DFT results

Ti3SiC2 [P63/mmc], Ta on Ti's site, the lowest of the inequivalent sites
functional: DFT-r2SCAN
remark: not checked against measurements
solution energy (against bulk Ta and bulk Ti): 0.17 eV

an extra Zr atom in amorphous TaB2, relaxed from the largest voids, mean over sites
functional: DFT-r2SCAN
remark: not checked against measurements; a learned potential made the glass
solution energy (against bulk Zr): -0.61 eV

NbAl₃ (niobium trialuminide) [I4/mmm, no. 139], La dopant on an Al site, most favorable crystallographically distinct site, rich conditions limited only by the pure elements or spontaneous vacancies, no other intermetallics or compounds included
functional: PBEsol on r2SCAN geometries
remark: not checked against measurements
solution energy (Nb-rich, La from bulk La): 2.40 eV
solution energy (Al-rich, La from bulk La): 2.97 eV

Al₃Ni₂ [P-3m1, no. 164], B interstitial defect, energetically preferred site, relative to α-B (rhombohedral)
functional: r2SCAN+rVV10 on rescaled r2SCAN geometries
remark: not checked against measurements; the lowest interstitial has a host atom off its site, which may take a high barrier to reach; in the undisturbed crystal it would dissolve less, bind to vacancies more strongly and perhaps move faster
solution energy (without zero-point energy): 1.65 eV

AlMo₃ [Pm-3n, no. 223], Ge dopant on an Al site, chemical potentials bounded by the elemental phases or spontaneous vacancy formation, competing compounds not considered
functional: optB86b-vdW on r2SCAN geometries
remark: not checked against measurements
solution energy (Mo-rich, Ge from bulk Ge): -0.69 eV
solution energy (Al-rich, Ge from bulk Ge): 0.22 eV

extra Rb atom in porous organosilicate glass (SiCOH) with two methyl groups to three Si, q = 0, average of the lowest-energy sites of the cells
functional: DFT-r2SCAN
remark: not checked against measurements; the glass is a bond-switching model; charge or spin leaves the guest in some cells
solution energy (against bulk Rb): 0.35 eV
solution energy (against a free Rb atom): -0.39 eV

RhSi (rhodium silicide) [Pnma, no. 62], In dopant on a Si site, chemical potentials bounded by the elemental phases or spontaneous vacancy formation, competing compounds not considered
functional: PBEsol on r2SCAN geometries
remark: not checked against measurements
solution energy (Rh-rich, In from bulk In): 0.28 eV
solution energy (Si-rich, In from bulk In): 2.05 eV

Mo₃Si (trimolybdenum silicide) [Pm-3n, no. 223], C interstitial defect, most favorable position, C surrounded by 1 Si and 1 Mo atoms, supplied by CH₄ decomposition with H₂ evolution
functional: r2SCAN+rVV10 on rescaled r2SCAN geometries
remark: not checked against measurements
solution energy (without zero-point energy): 4.86 eV
solution energy (with zero-point energy from r2SCAN): 4.30 eV

Ir (iridium) [Fm-3m, no. 225], substitutional K atom
functional: optB86b-vdW on r2SCAN geometries
remark: not checked against measurements
solution energy (against bulk K): 4.80 eV

extra Co atom in densified amorphous SiO₂, q = 0, average of the lowest-energy sites of the cells
functional: r2SCAN+rVV10 on r2SCAN geometries
remark: not checked against measurements; the glass is a bond-switching model
solution energy (against bulk Co): 3.03 eV
solution energy (against a free Co atom): -1.86 eV

MoSi₂ (molybdenum disilicide) [I4/mmm, no. 139], S interstitial defect, minimum-energy S site, neighbors: 3 Si and 3 Mo, Si dislodged from host lattice sites, H₂S precursor giving off H₂
functional: PBEsol on rescaled r2SCAN geometries
remark: not checked against measurements
solution energy (without zero-point energy): 6.26 eV
solution energy (with zero-point energy from r2SCAN): 6.20 eV

added Rh atom in a-SrTiO₃, charge state +2, EF at midgap, averaged over the lowest-energy site of each cell
functional: DFT-r2SCAN
remark: not checked against measurements; a learned potential made the glass
solution energy (against bulk Rh): 1.58 eV
solution energy (against a free Rh atom): -3.82 eV

V₂AlC (vanadium aluminum carbide) [P6₃/mmc, no. 194], Na dopant on a vanadium site
functional: RPBE on r2SCAN geometries
remark: not checked against measurements
solution energy (against bulk Na and bulk V): 4.10 eV

VSi₂ (vanadium disilicide) [P6₂22, no. 180], O bound to the Si vacancy, vacancy creation plus O insertion beside 1 Si and 2 V, H₂O dissociating to supply O and give off H₂, removed Si at the pure element's chemical potential
functional: RPBE on rescaled r2SCAN geometries
remark: not checked against measurements
solution energy (without zero-point energy): 3.16 eV
solution energy (with zero-point energy from r2SCAN): 2.96 eV

RuSi (ruthenium monosilicide) [Pm-3m, no. 221], Br bound to the Si vacancy, Br adjacent to 8 Ru and 6 Si, including the cost of creating the vacancy, HBr as Br source with H₂ as by-product, elemental reservoir for the removed Si
functional: r2SCAN+rVV10 on rescaled r2SCAN geometries
remark: not checked against measurements
solution energy (without zero-point energy): 5.70 eV
solution energy (with zero-point energy from r2SCAN): 5.71 eV

an extra Ni atom in amorphous SiOₓ with x = 1.5, charge +2, Fermi level at mid-gap, mean over cells' lowest sites
functional: DFT-r2SCAN
remark: not checked against measurements; the glass is a bond-switching model
solution energy (against bulk Ni): 4.85 eV
solution energy (against a free Ni atom): 0.26 eV

added Be atom in a-W₂C, atom relaxed after insertion at the largest voids, unweighted mean over sites
functional: PBEsol on r2SCAN geometries
remark: not checked against measurements; a learned potential made the glass; the glass settled further at some sites
solution energy (against bulk Be): -0.46 eV

MoP (molybdenum phosphide) [P-6m2, no. 187], Os dopant on a Mo site, chemical potentials bounded by the elemental phases or spontaneous vacancy formation, competing compounds not considered
functional: DFT-r2SCAN
remark: not checked against measurements
solution energy (Mo-rich, Os from bulk Os): 1.48 eV
solution energy (P-rich, Os from bulk Os): 0.07 eV

HfN [Fm-3m], Ge on Hf's site
functional: optB86b-vdW on r2SCAN geometries
remark: not checked against measurements
solution energy (against bulk Ge and bulk Hf): 5.09 eV

an extra Mo atom in hydrogenated amorphous silicon carbonitride (SiCN:H) with 21% H, charge +3, Fermi level at mid-gap, mean over cells' lowest sites
functional: r2SCAN+rVV10 on r2SCAN geometries
remark: not checked against measurements; the glass is a bond-switching model; the guest binds to a flaw of the glass in some cells; the glass settled further in some cells
solution energy (against bulk Mo): 4.44 eV
solution energy (against a free Mo atom): -1.55 eV

an extra Co atom in amorphous MgAl2O4, charge +2, Fermi level at mid-gap, mean over cells' lowest sites
functional: HSE06 on r2SCAN geometries
remark: not checked against measurements; a learned potential made the glass
solution energy (against a free Co atom): -2.92 eV

Mo2C [Pbcn], Bi on Mo's site, rich limits set by the pure elements or spontaneous vacancies, ignoring other compounds
functional: RPBE on r2SCAN geometries
remark: not checked against measurements
solution energy (Mo-rich, Bi from bulk Bi): 5.28 eV
solution energy (C-rich, Bi from bulk Bi): 5.00 eV

AlTiN₂ [I4₁/amd, no. 141], Ar bound to the Al vacancy, Ar next to 6 N and 3 Ti and 5 Al, one Ti atom moved from its own site to a site of Al, including the vacancy's formation, Ar taken from Ar gas, removed Al referred to the pure element
functional: DFT-r2SCAN
remark: not checked against measurements
solution energy (without zero-point energy): 9.81 eV
solution energy (with zero-point energy): 9.87 eV

RhAl (rhodium aluminide) [Pm-3m, no. 221], Bi dopant on an Al site
functional: optB86b-vdW on r2SCAN geometries
remark: not checked against measurements
solution energy (against bulk Bi and bulk Al): 4.87 eV

TiSi [Pnma], Ge on Ti's site, rich limits set by the pure elements or spontaneous vacancies, ignoring other compounds
functional: DFT-r2SCAN
remark: not checked against measurements
solution energy (Ti-rich, Ge from bulk Ge): 4.55 eV
solution energy (Si-rich, Ge from bulk Ge): 2.94 eV

TiSi₂ (titanium disilicide) [Cmcm, no. 63], Ag dopant on a Ti site, chemical potentials bounded by the elemental phases or spontaneous vacancy formation, competing compounds not considered
functional: RPBE on r2SCAN geometries
remark: not checked against measurements
solution energy (Ti-rich, Ag from bulk Ag): 4.11 eV
solution energy (Si-rich, Ag from bulk Ag): 2.73 eV

WC [P-6m2], Bi on W's site
functional: DFT-r2SCAN
remark: not checked against measurements
solution energy (against bulk Bi and bulk W): 8.47 eV

Ta₂C (tantalum hemicarbide) [P-3m1, no. 164], vanadium dopant on a Ta site, chemical potentials bounded by the elemental phases or spontaneous vacancy formation, competing compounds not considered
functional: optB86b-vdW on r2SCAN geometries
remark: not checked against measurements
solution energy (Ta-rich, V from bulk V): 0.50 eV
solution energy (C-rich, V from bulk V): -0.49 eV

added Ir atom in a-La₂Si₂O₇, charge state +1, EF at midgap, averaged over the lowest-energy site of each cell
functional: HSE06 on r2SCAN geometries
remark: not checked against measurements; a learned potential made the glass
solution energy (against a free Ir atom): -3.68 eV

Pd₂Si (palladium silicide) [P-62m, no. 189], Ca dopant on a Pd site, lowest-energy inequivalent site
functional: DFT-r2SCAN
remark: not checked against measurements
solution energy (against bulk Ca and bulk Pd): 0.03 eV

amorphous Zr2Al2O7, one Ne atom, at one cell's lowest site, centred 2.04 Å from the nearest atom of the undisturbed glass, closest contact Ne to O 2.46 Å
functional: PBE0-D3(BJ) on r2SCAN+rVV10 geometries
remark: not checked against measurements; a learned potential made the glass; bonds of the glass change
solution energy (from the free gas, negative if bound): 0.85 eV

IrO₂ (iridium oxide) [P4₂/mnm, no. 136], P interstitial defect, lowest-energy site, P coordinated by 3 O, host Ir atoms relaxed off their lattice sites, P supplied by PH₃ releasing H₂
functional: PBEsol on rescaled r2SCAN geometries
remark: not checked against measurements
solution energy (without zero-point energy): 2.33 eV
solution energy (with zero-point energy from r2SCAN): 2.22 eV